Computed values

When a Zn dopant on an In site (ZnIn) (next to 1 Ga and 3 Se) in ordered In0.5Ga0.5S0.25Se0.75 [P3m1, no. 156] (1 of 8 replaced) is calculated with PBE+D3(BJ), the lattice constant a is 3.869 Å, the lattice constant c is 15.75 Å, the mean distance from the doped site to its 4 nearest neighbours is 2.450 Å and the change in volume per atom is -2.074 %.
We ran PET-OMat-S (machine-learned potential) on a Se dopant on a Sb site (SeSb) in LiSrSb [Pnma, no. 62] (1 of 8 replaced) and found that its substitution energy is -0.73 eV.
We ran DFT-PBEsol on Co3Cu3Al2 (10-10) [R-3m, no. 166] (d_slab = 4.7 Å) and found that its surface energy is 1.93 J/m².
We ran MACE-MPA-0 (machine-learned potential) on Pb2LaNbS2O4 [Pmm2, no. 25] and found that its highest zone-centre vibration of the computed cell is 675.2 cm⁻¹.
When Li4CaMgSi2 [R3m] is calculated with DFT-PBEsol, the formation energy is -0.24 eV per atom.
We ran DFT (LDA) on a two-dimensional crystal of NbSTe [R3m, no. 160] (layer number N = 1) (remark: doubtful) and found that its work function is 5.42 eV.
We ran vdW-DF-cx on the (010) surface of TlGaAlP3 [Imm2] (8.0 Å film) and found that its ionization potential is 5.26 eV.
We ran DFT-PBE on a two-dimensional crystal of BiSbS3 and found that its ionization potential is 6.02 eV.